Calculated properties

crystal & symmetry & case & functional & remark & result & experimental value \\
\hline
monoclinic Ag$_{4}$Bi & #12 & - & PET-MAD-S 1.6 (machine-learned potential) & - & G$_{H}$ 12.81 GPa; polycrystalline Young's modulus (Hill) 36.56 GPa; ν (Hill average) 0.427; longitudinal wave velocity of the polycrystalline aggregate 3.070 km/s; S-wave velocity of the polycrystalline material 1.096 km/s; Debye characteristic temperature from elastic data 136.7 K & - \\
tetragonal Sr$_{4}$Ir$_{4}$Ga$_{2}$SnGe & #107 & - & PET-OMAD-S (machine-learned potential) & - & G$_{H}$ 36.42 GPa; polycrystalline Young's modulus (Hill) 88.25 GPa; elastic constant C$_{11}$ 145.1 GPa; elastic constant C$_{12}$ 19.51 GPa; elastic constant C$_{13}$ 28.03 GPa; elastic constant C$_{33}$ 56.34 GPa & - \\
FeZnZr2O6 & R3 & - & PET-OMat-S (machine-learned potential) & - & G$_{H}$ 24.21 GPa; polycrystalline Young's modulus (Hill) 68.86 GPa; elastic constant C$_{11}$ 259.0 GPa; elastic constant C$_{12}$ 158.4 GPa; elastic constant C$_{13}$ 88.81 GPa; elastic constant C$_{33}$ 186.2 GPa & - \\
orthorhombic Fe$_{2}$Pd$_{3}$Ni$_{3}$ & #47 & - & EAM (force field) & - & G$_{H}$ 48.45 GPa; polycrystalline Young's modulus (Hill) 131.5 GPa; ν (Hill average) 0.357; longitudinal wave velocity of the polycrystalline aggregate 4.694 km/s; S-wave velocity of the polycrystalline material 2.216 km/s; Debye characteristic temperature from elastic data 317.6 K & - \\
hexagonal potassium ytterbium selenide & #194 & - & PET-OMat-S (machine-learned potential) & - & G$_{H}$ 23.89 GPa; polycrystalline Young's modulus (Hill) 58.96 GPa; elastic constant C$_{11}$ 74.63 GPa; elastic constant C$_{12}$ 22.41 GPa; elastic constant C$_{13}$ 18.83 GPa; elastic constant C$_{33}$ 64.65 GPa & - \\
Pd4Ag5 & Immm & - & EAM (force field) & - & G$_{H}$ 38.42 GPa; polycrystalline Young's modulus (Hill) 105.2 GPa; ν (Hill average) 0.369; longitudinal wave velocity of the polycrystalline aggregate 4.065 km/s; S-wave velocity of the polycrystalline material 1.850 km/s; Debye characteristic temperature from elastic data 247.1 K & - \\
monoclinic Ag$_{2}$HgSiSeTe$_{3}$ & #8 & - & PET-MAD-S 1.6+D3(BJ) (machine-learned potential) & - & G$_{H}$ 12.06 GPa; polycrystalline Young's modulus (Hill) 32.70 GPa; ν (Hill average) 0.356; longitudinal wave velocity of the polycrystalline aggregate 2.904 km/s; S-wave velocity of the polycrystalline material 1.373 km/s; Debye characteristic temperature from elastic data 149.0 K & - \\
orthorhombic hafnium(IV) sulfide & #29 & - & DFT-r2SCAN & - & G$_{H}$ 51.20 GPa; polycrystalline Young's modulus (Hill) 131.9 GPa; ν (Hill average) 0.288; longitudinal wave velocity of the polycrystalline aggregate 5.012 km/s; S-wave velocity of the polycrystalline material 2.736 km/s & - \\
Ca4SbSe2Cl & I4/mmm & - & DFT-PBEsol & - & G$_{H}$ 27.97 GPa; polycrystalline Young's modulus (Hill) 69.06 GPa; elastic constant C$_{11}$ 104.5 GPa; elastic constant C$_{12}$ 15.79 GPa; elastic constant C$_{13}$ 16.31 GPa & - \\
triclinic C$_{5}$H$_{4}$N$_{2}$O$_{3}$Se$_{2}$ & #2 & - & rVV10 & - & G$_{H}$ 8.54 GPa; polycrystalline Young's modulus (Hill) 22.57 GPa; ν (Hill average) 0.321 & - \\
hexagonal strontium monoxide & #194 & - & N12 & - & G$_{H}$ 27.90 GPa; polycrystalline Young's modulus (Hill) 74.54 GPa; energy difference ΔE vs. the rock salt (B1) structure 53.44 meV per atom; S-wave velocity of the polycrystalline material 2.539 km/s; Debye characteristic temperature from elastic data 313.2 K & SrO (Fm-3m): Young's modulus 142.3 GPa (300 K, Hill average of single-crystal elastic constants); SrO (rock salt, Fm-3m): transverse speed of sound 3.435 km/s (single crystal, 298 K, Hill average from single-crystal constants, ultrasonic pulse), Debye temperature 446 K (calorimetric, from very high temperature heat capacity); SrO (rocksalt, Fm-3m): shear modulus 59 GPa \\
Na2ZrF6 & P-31m & - & DFT-PBEsol & - & G$_{H}$ 23.08 GPa; polycrystalline Young's modulus (Hill) 59.00 GPa; elastic constant C$_{11}$ 65.94 GPa; elastic constant C$_{12}$ 26.51 GPa; elastic constant C$_{13}$ 36.73 GPa & - \\
FeRuPtAu5 & Pmm2 & - & SevenNet-0 (machine-learned potential) & doubtful: it relaxed to a cell whose proportions differ from the given one's by over 8% & G$_{H}$ 24.74 GPa; polycrystalline Young's modulus (Hill) 69.93 GPa; ν (Hill average) 0.413; longitudinal wave velocity of the polycrystalline aggregate 3.181 km/s; S-wave velocity of the polycrystalline material 1.222 km/s; Debye characteristic temperature from elastic data 161.2 K & - \\
tetragonal Ta$_{8}$V & #139 & - & MACE-MPA-0 (machine-learned potential) & - & G$_{H}$ 41.50 GPa; polycrystalline Young's modulus (Hill) 116.3 GPa; elastic constant C$_{11}$ 254.2 GPa; elastic constant C$_{12}$ 166.4 GPa; elastic constant C$_{13}$ 169.8 GPa; elastic constant C$_{33}$ 245.6 GPa & - \\
orthorhombic ZnHg$_{4}$SeTe$_{4}$ & #44 & - & PET-OMAD-S (machine-learned potential) & - & G$_{H}$ 13.79 GPa; polycrystalline Young's modulus (Hill) 37.43 GPa; ν (Hill average) 0.357; longitudinal wave velocity of the polycrystalline aggregate 2.868 km/s; S-wave velocity of the polycrystalline material 1.352 km/s; Debye characteristic temperature from elastic data 142.6 K & - \\
hexagonal Mg$_{2}$CoAl & #194 & - & SevenNet-l3i5 (machine-learned potential) & - & G$_{H}$ 26.70 GPa; polycrystalline Young's modulus (Hill) 72.09 GPa; elastic constant C$_{11}$ 121.6 GPa; elastic constant C$_{12}$ 80.06 GPa; elastic constant C$_{13}$ 54.56 GPa; elastic constant C$_{33}$ 107.5 GPa & - \\
SnZnTe2 & P3m1 & - & r2SCAN+D3(BJ) & - & G$_{H}$ 12.91 GPa; polycrystalline Young's modulus (Hill) 32.94 GPa; elastic constant C$_{11}$ 63.62 GPa; elastic constant C$_{12}$ 24.52 GPa; elastic constant C$_{13}$ 10.66 GPa & - \\
Cs2N3Cl & P4/mbm & - & DFT-PBEsol & - & G$_{H}$ 8.55 GPa; polycrystalline Young's modulus (Hill) 22.06 GPa; elastic constant C$_{11}$ 28.36 GPa; elastic constant C$_{12}$ 13.51 GPa; elastic constant C$_{13}$ 10.04 GPa & - \\
trigonal Mn$_{6}$O & #162 & - & PET-OMat-S (machine-learned potential) & doubtful: it relaxed to a cell whose proportions differ from the given one's by over 8% & G$_{H}$ 32.94 GPa; polycrystalline Young's modulus (Hill) 82.78 GPa; elastic constant C$_{11}$ 104.8 GPa; elastic constant C$_{12}$ 48.87 GPa; elastic constant C$_{13}$ 18.12 GPa; elastic constant C$_{33}$ 130.1 GPa & - \\
rhombohedral Cd$_{2}$Zn$_{5}$S$_{4}$Se$_{3}$ & #160 & - & PET-MAD-S 1.6 (machine-learned potential) & - & G$_{H}$ 25.32 GPa; polycrystalline Young's modulus (Hill) 66.97 GPa; elastic constant C$_{11}$ 100.1 GPa; elastic constant C$_{12}$ 42.74 GPa; elastic constant C$_{13}$ 40.22 GPa; elastic constant C$_{33}$ 121.3 GPa & - \\
rhombohedral MoPt$_{2}$Al$_{4}$ & #166 & using the CrPt$_{2}$Al$_{4}$ cell parameters & MACE-MPA-0 (machine-learned potential) & - & G$_{H}$ 85.93 GPa; polycrystalline Young's modulus (Hill) 223.6 GPa; elastic constant C$_{11}$ 307.9 GPa; elastic constant C$_{12}$ 139.8 GPa; elastic constant C$_{13}$ 124.1 GPa; elastic constant C$_{33}$ 297.5 GPa & - \\
orthorhombic La$_{4}$Au$_{3}$Li & #25 & using the La$_{4}$Au$_{3}$Zn cell parameters & SevenNet-0 (machine-learned potential) & - & G$_{H}$ 7.81 GPa; polycrystalline Young's modulus (Hill) 22.32 GPa; ν (Hill average) 0.429; longitudinal wave velocity of the polycrystalline aggregate 2.721 km/s; S-wave velocity of the polycrystalline material 0.958 km/s; Debye characteristic temperature from elastic data 106.6 K & - \\
trigonal PbMn$_{2}$S$_{6}$ & #162 & - & SevenNet-l3i5 (machine-learned potential) & not the ground state; doubtful: it relaxed to a cell whose proportions differ from the given one's by over 8% & G$_{H}$ 13.77 GPa; polycrystalline Young's modulus (Hill) 37.63 GPa; elastic constant C$_{11}$ 85.36 GPa; elastic constant C$_{12}$ 55.81 GPa; elastic constant C$_{13}$ 35.17 GPa; elastic constant C$_{33}$ 43.35 GPa & - \\
tetragonal V$_{5}$ReRu$_{4}$ & #123 & - & MACE-MPA-0 (machine-learned potential) & - & G$_{H}$ 72.28 GPa; polycrystalline Young's modulus (Hill) 196.4 GPa; elastic constant C$_{11}$ 293.7 GPa; elastic constant C$_{12}$ 212.2 GPa; elastic constant C$_{13}$ 198.1 GPa; elastic constant C$_{33}$ 285.4 GPa & - \\
tetragonal BaHfN$_{2}$ & #129 & - & DFT-PBEsol & - & G$_{H}$ 43.06 GPa; polycrystalline Young's modulus (Hill) 114.8 GPa; elastic constant C$_{11}$ 176.2 GPa; elastic constant C$_{12}$ 128.0 GPa; elastic constant C$_{13}$ 78.34 GPa & - \\
Zn6SSeTe4 & Cm & - & PET-MAD-S 1.6 (machine-learned potential) & - & G$_{H}$ 18.11 GPa; polycrystalline Young's modulus (Hill) 46.28 GPa; ν (Hill average) 0.278; longitudinal wave velocity of the polycrystalline aggregate 3.352 km/s; S-wave velocity of the polycrystalline material 1.860 km/s; Debye characteristic temperature from elastic data 206.1 K & - \\
orthorhombic Mo$_{3}$B$_{4}$ & #71 & - & MACE-MPA-0 (machine-learned potential) & - & G$_{H}$ 205.8 GPa; polycrystalline Young's modulus (Hill) 516.8 GPa; ν (Hill average) 0.255; longitudinal wave velocity of the polycrystalline aggregate 8.798 km/s; S-wave velocity of the polycrystalline material 5.043 km/s; Debye characteristic temperature from elastic data 781.9 K & - \\
trigonal Pb$_{2}$Sb$_{2}$S$_{3}$Po$_{2}$ & #164 & - & r2SCAN+rVV10 & - & G$_{H}$ 22.35 GPa; polycrystalline Young's modulus (Hill) 56.91 GPa; elastic constant C$_{11}$ 86.88 GPa; elastic constant C$_{12}$ 26.58 GPa; elastic constant C$_{13}$ 27.58 GPa & - \\
C4H6Se4 & P21/c & - & rVV10 & doubtful: the cells may differ in a second way, such as a distortion that only some of them made, so their differences needn't come from the stated change & G$_{H}$ 8.00 GPa; polycrystalline Young's modulus (Hill) 21.02 GPa & - \\
monoclinic Ni$_{3}$Co$_{7}$ & #12 & - & PET-OMat-S (machine-learned potential) & - & G$_{H}$ 95.58 GPa; polycrystalline Young's modulus (Hill) 243.4 GPa; ν (Hill average) 0.274; longitudinal wave velocity of the polycrystalline aggregate 5.825 km/s; S-wave velocity of the polycrystalline material 3.252 km/s; Debye characteristic temperature from elastic data 487.4 K & - \\
cubic TiMo$_{15}$ & #221 & - & PET-OMAD-S (machine-learned potential) & - & G$_{H}$ 89.04 GPa; polycrystalline Young's modulus (Hill) 238.6 GPa; elastic constant C$_{11}$ 411.4 GPa; elastic constant C$_{12}$ 165.9 GPa; elastic constant C$_{44}$ 71.67 GPa; ν (Hill average) 0.340 & - \\
Ba2SrSn2O7 & I4/mmm & - & SevenNet-l3i5 (machine-learned potential) & - & G$_{H}$ 64.04 GPa; polycrystalline Young's modulus (Hill) 161.2 GPa; elastic constant C$_{11}$ 210.4 GPa; elastic constant C$_{12}$ 57.69 GPa; elastic constant C$_{13}$ 66.83 GPa; elastic constant C$_{33}$ 197.8 GPa & - \\